compound & symmetry & system & functional & remark & result \\
\hline
surface reaction NH2(ads) → NH(ads) + H(ads) on ScSi(010) with mixed Sc/Si termination (c < a < b) & - & - & rev-vdW-DF2 & this method missed its lab check & activation energy from the adsorbed reactant 1.95 eV \\
bare tetragonal SrTiO3(001), SrO-ended & - & ordered monolayer of the thiol C10H5F17S (R-SH → RS* + H*, R = 1H,1H,2H,2H-perfluorodecyl, H* on a surface anion), 3.3 molecules per nm², 1 per cell & rev-vdW-DF2 & not checked against measurements & monolayer formation energy per molecule from the uncoated substrate and the vapor (negative values favorable) -1.90 eV; ΔE_rxn per unit area (vs uncoated surface + gas, negative if exothermic) -6.3 eV/nm² \\
InP & No. 216 & In vacancy at the In-core 90° Shockley partial, Burgers vector 1/6⟨112⟩, line along ⟨110⟩, glide plane (111), core structure: glide set, with the double-period reconstruction, one defect per 16.7 Å of line & HSE06 on r2SCAN geometries & the same calculation in r2SCAN missed its lab check in Si; includes the potential of a charged line, which depends on the cell; a neighbour fills the vacancy at the core or in the bulk & segregation energy to the dislocation with E_F at VBM + 0.82 eV, sign chosen so that positive means attraction 2.30 eV; segregation energy to the dislocation with E_F at VBM + 1.35 eV, sign chosen so that positive means attraction 1.21 eV \\
Cl-covered Ta(110) at a coverage of 6.5 Cl atoms/nm², starting from the clean surface & - & 0.92 nm² cell & rev-vdW-DF2//r2SCAN+rVV10 & r2SCAN+rVV10 missed its lab check on level shifts & E_vac − E_F 4.24 eV; work function shift with respect to the unmodified surface -0.69 eV \\
SiO2 on (111)-oriented Si & - & O atom (bonded to 2 Si at 1.62 to 1.66 Å with an angle of 136°; 3.6 Å from the defect's centre; 0.5 Å into the amorphous SiO2 from the interface) at a Si dangling bond (backed by three Si, a centre of the Pb family) (charge 0; spin moment 1 μB; 1.1 Å into the Si from the interface) in a stack & HSE06 & one small model of the interface & q_O (IAO, ground state) -0.90 e \\
nitrided SiO2 on 4H-SiC(11-20) & - & C atom (bonded to 1 H at 1.11 Å and 3 Si at 1.92 to 1.93 Å; bonded to the added H; 2.3 Å into the 4H-SiC from the interface) at interstitial H (charge +1; 3.3 Å into the 4H-SiC from the interface) in a stack & r2SCAN ΔSCF on HSE06 geometries & atoms' shifts narrowly missed their lab check; one small model of the interface & E_B(C 1s, with defect) − E_B(C 1s, same atom without defect) 1.67 eV \\
cubic Sc2O3 & No. 206 & tungsten interstitial defect (W(i)), in the lowest form on its migration path & PBEsol & not checked against measurements & relaxation volume of the defect with charge +2, electron chemical potential at the VBM 13.9 Å³; V_rel (q = +2, E_F = CBM) 15.8 Å³ \\
Nb atom occupying an Ru site in amorphous Ru72B28 & - & mean over sites & PBEsol on r2SCAN geometries & not checked against measurements; a learned potential made the glass & substitution energy with bulk Nb and bulk Ru as reference states -0.81 eV \\
the aqueous cleavage of the Sc-O bond of Sc(OH)2(H2O)-OSi(OH)3 (a cluster model of a silicate of Sc) by H3PO4 & - & 3 further explicit waters, etchant at 1 mol/L, a path on which the metal first binds the new group & ωB97M-V/SMD//B3LYP-D4 & this method missed its lab check; the metal has fewer neighbors than in many solids, so may react far more easily than its film; the metal may hold too few waters; ωB97M-V's barriers on metals are below measured ones; forms with a further bridge, which can be much lower, were left out & effective activation Gibbs energy at 25 °C (maximum rise above the lowest preceding minimum, reactants included) 52.5 kJ/mol; log10 k (Eyring, per bond, k in s⁻¹, 25 °C, 1 M etchant) 3.6 \\
the reaction AlH(CH3)2* → Al(CH3)2* + H* on Al-terminated RuAl(100) precovered with 2.5 acac per nm² & - & 1.61 nm² cell, acac: acetylacetonate & rev-vdW-DF2 & this method missed its lab check on clean surfaces' barriers; the barrier may be too high, as the path starts above the reactants' lowest state; the layer rearranges into a higher form than its reference, and a lower one may exist & activation energy from the adsorbed reactant 1.61 eV; activation barrier for the back reaction starting from separately adsorbed products 1.59 eV; apparent activation barrier, referenced to the gas-phase reactant 0.08 eV \\
monoclinic ZrO2 & P21/c & C on O's site next to Sr on Zr's site, charge -2, on the O site with 4 Zr at 2.15 to 2.27 Å, atom: Sr with 6 O at 2.30 to 2.50 Å and 1 C at 2.54 Å, part of the defect & PBEsol ΔSCF on r2SCAN geometries & such values missed their lab check, which had only other elements & Sr 3d core-level shift with respect to Sr_Zr in the -2 charge state 0.24 eV \\
MgO & - & silver dopant on a magnesium site (AgMg), charge 0, spin 1/2, about D4h symmetry, nucleus: Mg with 6 O at 1.99 to 2.12 Å, 4.25 Å from the atom with the most spin, mean of 4 alike & PBEsol on HSE06 geometries & the isotropic part lacks core polarization & isotropic hyperfine constant a(²⁵Mg) -1.03 MHz; axial component b of the ²⁵Mg hyperfine tensor (A_∥ = A_iso + 2b) -0.20 MHz \\
migration of F along a Σ3 [1-10](111) symmetric tilt grain boundary in fcc-Ir & - & - & RPBE & the same calculation in r2SCAN missed its lab check & energy of substitutional F above the most favourable F configuration there 0.00 eV; excess energy of the F_Ir–V_Ir defect complex over the most favorable F state there 0.15 eV; ΔE(F_i) relative to the most stable F state there 2.49 eV \\
[Ir(H2O)6]³⁺(aq) + C3H4N2(aq) ⇌ [Ir(C3H4N2)(H2O)5]³⁺(aq) + H2O & - & ligand, in any protonation state: pyrazole & ωB97M-V/C-PCM//B3LYP-D4 with no outer waters & the same calculation in ωB97M-V/SMD missed its lab check & log10 K_assoc at T = 25 °C 14.1 \\
AlN & - & magnesium dopant on an aluminum site complexed with a magnesium dopant on an aluminum site (MgAl–MgAl), charge 0, spin 1, about Cs symmetry, nucleus: Mg with 4 N at 1.99 to 2.19 Å, part of the defect, 2.19 Å from the atom with the most spin & DD-PBE0 on HSE06 geometries & the isotropic part lacks core polarization & isotropic hyperfine constant a(²⁵Mg) 3.80 MHz; axial component b of the ²⁵Mg hyperfine tensor (A_∥ = A_iso + 2b) -0.95 MHz \\
isolated Ag adatom at the A step of stepped Zr(0001) (square microfacet) & - & - & PBEsol & - & energy at the lower step edge relative to the terrace -0.408 eV \\
gaseous Rh(CO)4 & - & name: tetracarbonylrhodium & binary-encounter-Bethe (BEB) theory on G0W0 levels//ωB97X-D3(BJ) & not checked against measurements & electron-impact ionization rate constant (Maxwellian EEDF, T_e = 2 eV) 6.5e-16 m³/s; electron-impact ionization rate constant (Maxwellian EEDF, T_e = 3 eV) 4.1e-15 m³/s; electron-impact ionization rate constant (Maxwellian EEDF, T_e = 5 eV) 2.3e-14 m³/s; electron-impact ionization rate constant (Maxwellian EEDF, T_e = 10 eV) 1.1e-13 m³/s \\
dried amorphous SiO2, with strained, exposed Si and 1.4 free OH per nm² & - & C atom (bonded to H, 2 C and Mg; C-C 1.42 Å, C-Mg 2.33 Å; one of 5 alike) of intact adsorbed MgCp2, coverage 0.69 per nm² & r2SCAN ΔSCF on r2SCAN+rVV10 geometries & not checked against measurements; one small patch, and a learned potential made the glass; the surface is metastable, as it has a lower form; partly dissociated, with a bond stretched by over 18%; at best metastable, as a reacted form is lower & carbon 1s core-electron binding energy shift (ΔCEBE) relative to the C site bonded to H, 2 C and Mg in a free magnesocene molecule 0.31 eV; ground-state (initial-state) contribution to the C 1s CLS relative to C bonded to H, 2 C and Mg in gas-phase MgCp2 0.94 eV; carbon 1s shift, final-state (screening) part, relative to C bonded to H, 2 C and Mg in gaseous magnesocene -0.63 eV \\
hexagonal GeO2 & - & phosphorus dopant on a germanium site complexed with an yttrium dopant on a germanium site (PGe–YGe), charge 0, atom: P with 4 O at 1.49 to 1.57 Å, part of the defect & PBEsol ΔSCF on r2SCAN geometries & such values missed their lab check, which had only other elements & P 2p core-level shift with respect to P_Ge in the +1 charge state -1.11 eV \\
β-Si3N4 & P63/m & P on Si's site next to Ti on Si's site, in its lowest form at each charge & HSE06 & the supercell may bias an open shell's anisotropy; not checked against measurements & ∂E^f/∂ε_biax, (001) plane, tensile ε > 0, q = -2, E_F = VBM -343 meV/%; strain derivative of the defect formation energy for uniaxial stress along [100] (tensile strain positive), charge state -2, E_F at the VBM, minimum over defect orientations -196 meV/%; strain coefficient of the formation energy (tension positive) for uniaxial loading along [100] with free lateral relaxation, most positive over orientations, charge -2, Fermi level at E_V -48 meV/% \\
3C-SiC & No. 216 & phosphorus interstitial defect (P(i)), charge +1, no free-carrier scattering, 1e20 defects/cm³ & r2SCAN + T-matrix and Boltzmann transport & this method missed its lab check on dopants that give free carriers; the defect's scattering is probably a little low; may not be converged in the phonon mesh & lattice thermal conductivity κ_L at 300 K with the defect modeled as a massless force-constant perturbation 198 W m-1 K-1 \\
reaction IrCl(CO)3* + H* → Ir(CO)3* + HCl* on Si-terminated IrSi(011) (axes b < a < c) precovered with 10.2 H per nm² & - & 1.57 nm² cell & r2SCAN+rVV10//rev-vdW-DF2 & the same calculation in rev-vdW-DF2 missed its lab check on clean surfaces' barriers; the layer rearranges into a higher form than its reference, and a lower one may exist; only an estimate, as no saddle converged & E_act vs. separately adsorbed reactants 1.61 eV; coverage-induced shift of the transition-state energy from its clean-surface value, both relative to the gas phase 1.20 eV \\
TiSi2(C54)(001), rearranged from the bare surface, at 3.8 adsorbed N per nm² & - & reaction NH3(g) → N(surface) + 3/2 H2(g), 1.57 nm² cell & r2SCAN+rVV10 & not checked against measurements; a rebuilt layer, which a real surface needn't reach & average reaction energy from zero to this coverage -0.73 eV \\
GaSb (F-43m) with Te on 6.25% of the Sb sites (1.1×10²¹ cm⁻³) & - & periodic array of neutral dopants, at the undoped r2SCAN+rVV10 lattice, no spin-orbit coupling & TASK on r2SCAN geometries & not checked against measurements; the sampled k-points may miss some valleys & Fermi level relative to the conduction band minimum 0.717 eV \\
non-polar orthorhombic (Pbcn) HfO2 with Ti on 12.5% of the cation sites & - & clamped to the polar phase's (111) plane at +2% biaxial strain, in its own lowest orientation, one quasi-random Hf28Ti4O64 cell & r2SCAN+rVV10 & - & average volume per cation 34.96 Å³; mean of the two in-plane normal stresses (positive in tension) 1.3 GPa \\
amorphous HfO2 surface with an F coverage of 6.7 nm⁻² & - & ligand transfer F* + Ga(CH3)3 → CH3* + GaF(CH3)2, which hands CH3 to a top Hf atom (originally bonded to 5 F and 1 O), 1.19 nm² cell & r2SCAN+rVV10 & one patch of a glass that a learned potential made; the surface is metastable, as it has a lower form & zero-point energy change upon adsorption prior to reaction 0.09 eV; zero-point vibrational energy correction to the overall reaction energy, separated reactants to separated products 0.00 eV \\
heavily doped GaP (F-43m) with 1.56% substitution of P by O ([O] = 3.9×10²⁰ cm⁻³) & - & periodic array of neutral dopants, at the undoped r2SCAN lattice, no spin-orbit coupling & r²SCAN & not checked against measurements & dopant scattering strength for electrons 0.03 eV from the band edge at scattering vector 1.15 Å⁻¹, as rms matrix element times cell volume 37 eV Å³ \\
hydroxylated (0001) slab of wurtzite ZnO (bridging OH: 5.6 nm⁻²) & - & N atom (in H8NSi3; bonded to 3 Si, and to Zn of the surface) of reacted trisilylamine (split into H8NSi3 (on O and Zn) and H (on Zn)), coverage 0.92 per nm² & r2SCAN+rVV10 & the slab has an unscreened polarization field; other products may be lower & smallest bonded N–Si distance 1.76 Å; longest N–Si bond length 1.82 Å; r(N_ads–Zn_surf) 2.15 Å; height along the surface normal, measured from the adsorbate-free slab's topmost heavy atom 0.9 Å \\
a-In–Ga–Zn–O with cation ratio In:Ga:Zn = 1:4:1 & - & O atom (bonded to 3 Ga and 1 Zn at 1.85 to 2.20 Å), defect-free, quenched sample 5 & LAK on r2SCAN geometries & such values missed their lab check; a learned potential made the glass & ¹⁷O QCC (C_Q) 3.69 MHz \\
amorphous InGaZnO4 of low density (5.53 g/cm³) & - & Ga atom (bonded to 4 O; 3.04 Å from the defect) at an O vacancy with one H 3.2 Å away (charge -1; as H on metal; the missing O was bonded to 3 In and 1 Ga; the metals nearest to the vacant site are Zn at 1.4 Å, In at 1.8 Å, In at 2.3 Å, Ga at 3.0 Å and Ga at 3.5 Å) & LAK on r2SCAN geometries & such values missed their lab check; a learned potential made the glass; metals trap two of the electrons, and in HSE06 such forms are almost never as stable as charge +1; includes a lasting rearrangement of the glass & gallium-71 quadrupolar coupling C_Q -7.1 MHz \\
H/Ge(001)-(2×1), H-covered everywhere but the reaction site & - & reaction F* + H* → HF(g) (recombinative desorption) at facing atoms of two dimer rows (Ge-F and Sn-H), 2.56 nm² cell & rev-vdW-DF2//r2SCAN+rVV10 & not checked against measurements; a state with two lone dangling bonds may have a lower, spin-polarized form & reaction energy with products at infinite separation 1.54 eV; E_rxn, adsorbed final state, no desorption 1.04 eV; energy required to desorb the gaseous product 0.50 eV \\
RuSi & No. 221 & vacancy-assisted manganese migration, on Si's site, paired with a vacancy of Si & optB86b-vdW on r2SCAN geometries & not checked against measurements; may not be converged with the cell's size & solute–vacancy binding enthalpy at 0 K (positive when the pair is bound) -0.04 eV \\